Formula  Space group  System  Functional  Remark  Result
vacant N site close to the coherent, pseudomorphic Al<sub>0.5</sub>Ga<sub>0.5</sub>N/GaN(0001) interface  -  interface 1: Ga-polar GaN(0001) in contact with Al<sub>0.5</sub>Ga<sub>0.5</sub>N, site 6.0 Å into Al<sub>0.5</sub>Ga<sub>0.5</sub>N with 2 Al and 2 Ga neighbours  HSE06  one site in one model; this method missed its lab check; includes rebonding  mass-weighted structural difference between the equilibrium geometries in charge states +3 and +1 6.9 amu^½ Å
beta-N<sub>4</sub>Si<sub>3</sub>  P6<sub>3</sub>/m  Hf incorporated on the Si sublattice complexed with a N vacancy, 3-fold Si-coordinated N site, mean distance 1.73 Å, total magnetic moment 0 μB for q = -1 and 1 μB for q = -2, metastable configuration for q = -2  DD-r²SCAN  -  generalised configuration coordinate offset ΔQ between the -1 and -2 charge states 1.42 amu^½ Å; largest atom displacement on changing charge state, -1/-2 0.09 Å